{"compound": "clean tungsten (110) surface", "system": "reaction [C8H17S]* + HfCp(NMe2)3 → NMe2* + [C8H17S]Hf(C5H5)(NMe2)2 (HfCp(NMe2)3 = (cyclopentadienyl)tris(dimethylamido)hafnium) at a full inhibitor layer of 1-octanethiol (bound by OctSH → C8H17S* + ½ H2; 6.1 per nm²), 1.48 nm² cell, gas at 10 Pa", "method": "transition-state theory on rev-vdW-DF2//r2SCAN+rVV10", "remark": "not checked against measurements; an inhibitor lifts off the surface, over an unknown barrier; from a constrained structure, not a true saddle; with estimated vibrations", "Arrhenius Ea of the reaction from the adsorbed state at 250 °C [eV]": 10.59, "log10 of the forward rate constant from the adsorbed state (s⁻¹) at 250 °C": -93.8, "base-10 logarithm of the reactive sticking coefficient, 250 °C": -109.8}
{"compound": "amorphous HfO2 surface with an OH density of 6.7 nm⁻²", "system": "HfCl4 adsorbed on a full inhibitor layer of 1,2-ethanedithiol (bound by ethanedithiol + OH* → C2H5S2* + H2O; 3.3 per nm²), less one molecule per cell,, 1.19 nm² cell", "method": "transition-state theory on HSE06-D3(BJ)//r2SCAN+rVV10", "remark": "not checked against measurements; one patch of a glass that a learned potential made; with estimated vibrations", "molecular desorption activation energy from the local Arrhenius slope at 250 °C [eV]": 1.56, "lg(k_des/s⁻¹), molecular desorption, T = 150 °C": -0.9, "lg(k_des/s⁻¹), molecular desorption, T = 250 °C": 2.6, "lg(k_des/s⁻¹), molecular desorption, T = 350 °C": 5.0}
{"compound": "AlN(0001), with NH2 on three in four of the top Al atoms and NH3 on the rest, carrying the product of N-H* + Ru(EtCp)(NC4H4) → N-Ru(EtCp)* + pyrrole", "system": "H2 adsorbed, 1.00 nm² cell", "method": "transition-state theory on HSE06-D3(BJ)//r2SCAN+rVV10", "remark": "not checked against measurements; the polar slab has an unscreened field; the precursor's own reaction is doubtful", "molecular desorption activation energy from the local Arrhenius slope at 250 °C [eV]": 0.00, "lg(k_des/s⁻¹), molecular desorption, T = 150 °C": 12.5, "lg(k_des/s⁻¹), molecular desorption, T = 250 °C": 12.5, "lg(k_des/s⁻¹), molecular desorption, T = 350 °C": 12.5, "lg(k_des/s⁻¹), molecular desorption, T = 450 °C": 12.5}
{"compound": "amorphous Al2O3 with 7.2 OH per nm²", "system": "reaction O-[C3H9Si]* + WOCl4 → O-WOCl3* + [C3H9Si]Cl at a full inhibitor layer of (dimethylamino)trimethylsilane (bound by SiMe3(NMe2) + H* → SiC3H9* + C2H7N; 2.7 per nm²), less one molecule per cell,, 1.11 nm² cell, gas at 10 Pa", "method": "transition-state theory on r2SCAN+rVV10", "remark": "not checked against measurements; one patch of a glass that a learned potential made; the slab has a lower form; with estimated vibrations", "log10 of net reaction events per site per second at 250 °C, disregarding competing reactions": -1.7, "log10 of net reaction events per site per second at 400 °C, disregarding competing reactions": -1.4, "log10 of net reaction events per site per second at 550 °C, disregarding competing reactions": -1.2}